Calculated properties

- CaEu2(PO4)2 (space group R-3m): r²SCAN formation energy -3.10 eV atom⁻¹
- GeS2-II: DD-r2SCANH with spin-orbit coupling difference between the lowest direct and fundamental band gaps (E_dir − Eg) in DD-r2SCANH 0.33 eV
- Sr2ScRuO6 (space group P2_1/c): GGA-PBE calculated density 5.36 g/cm³, energy above the lowest-energy combination of other phases -47 meV/atom, cohesive energy per atom 5.77 eV atom⁻¹
- CeB3C (space group P4/mbm): GGA-PBE shear modulus 184.2 GPa, Young's modulus E 427 GPa
- Li2MgSn (space group F-43m): GGA-PBE magnetic moment 0.00 μB/atom
- layered LiVO2 (space group R-3m): r2SCAN+rVV10 maximum on-site magnetic moment 1.39 μ_B, saturation magnetization 0.00 T
- CaReB4 (space group Cmmm): r²SCAN B0 209 GPa
- Nb5SiB3 (space group I4/mcm): GGA-PBE formation energy -0.39 eV atom⁻¹
- Ti3MoAs2 (space group P2_1/m): r²SCAN magnetic moment 0.00 μB/atom
- Tl2MoBr4 (space group P4/mmm): r2SCAN+U formation energy -0.85 eV atom⁻¹
- petedunnite (CaZnSi2O6): r²SCAN formation energy -2.87 eV atom⁻¹
- BiMn6O8 (space group Fm-3m): r²SCAN calculated band gap Eg 0.00 eV
- Ba3MgSi2O8 (space group P-3m1): HSE calculated band gap Eg 6.57 eV
- RbTlS (space group I-4m2): GGA-PBE magnetic moment 0.00 μB/atom
- Heusler Ru2TiGa (space group Fm-3m): GGA-PBE magnetic moment 0.00 μB/atom
- Zr2AlN MAX phase, compare: mixture: RPBE RPBE band gap 0.00 eV
- K3La3Te2S4 (space group P-3m1): r2SCAN+rVV10 mean atomic volume 31.6 Å³ per atom
- Nb4Se (space group P4_2/m): r²SCAN calculated density 8.03 g/cm³, energy above the lowest-energy combination of other phases 5 meV/atom, cohesive energy per atom 6.02 eV atom⁻¹, total DOS at the Fermi energy 0.71 per eV per atom
- K2Ba2W3O12 (space group C2): r²SCAN calculated density 5.35 g/cm³, energy above the lowest-energy combination of other phases 59 meV/atom, cohesive energy per atom 5.99 eV atom⁻¹
- Pd2Pt4Si3 (space group I-4m2): GGA-PBE shear modulus 57.7 GPa, Young's modulus E 157 GPa
- LaLuAg2Au2 (space group Imm2): r²SCAN magnetic moment 0.00 μB/atom
- VNi8Ga (space group P4/m), double counting: fixed, kelvin: 600: PBEsol+DMFT at 600 K with a fixed double counting, paramagnetic energy gap from paramagnetic DMFT 0.0 eV, correlation-induced mass enhancement calculated with DMFT 1.6, γ_DMFT per f.u. 32.5 mJ/(mol K²), largest screened local moment along one axis from paramagnetic DMFT 0.3 μ_B, largest equal-time local moment ⟨m_z²⟩^(1/2) from dynamical mean-field theory (DMFT) 1.90 μ_B
- Sr2BN2Cl (space group Pnma): r²SCAN formation energy -1.71 eV atom⁻¹
- Zn3MnO4 (space group Pmn2_1): r2SCAN+U formation energy -1.76 eV atom⁻¹
- LiCu3Br3Cl (space group R3m): r2SCAN+rVV10 formation energy -0.72 eV atom⁻¹
- Cs2AgScI6 (space group Fm-3m): HSE calculated band gap Eg 3.13 eV
- CsAlCl4 (space group I-4): r²SCAN formation energy -2.08 eV atom⁻¹
- PbBiO2I (space group P4/mmm), temperature: 300, doping: 20: r²SCAN complexity factor (n-type, 10²⁰ carriers/cm³, 300 K) 0.7, ratio of the maximum n-type power factor along the best axis to the worst-axis power factor at the same carrier concentration and 300 K 64.8, Fermi surface complexity factor at 300 K for a hole concentration of 10²⁰ cm⁻³ 2.7, p-type power factor anisotropy at 300 K (best-axis peak over worst-axis value at the same doping) 384.4
- Ca2Hf3O8 (space group Pm): r²SCAN magnetic moment 0.00 μB/atom
- Na4VO4Cl (space group I-4): GGA-PBE calculated density 2.34 g/cm³, energy above the lowest-energy combination of other phases 49 meV/atom, cohesive energy per atom 4.42 eV atom⁻¹
- BaAgAs (space group P6_3/mmc): a fit to the RPA's screening (on r2SCAN's bands) range-separation parameter μ 1.21 Å⁻¹
- SrAuF (space group P4/nmm): r²SCAN formation energy -2.43 eV atom⁻¹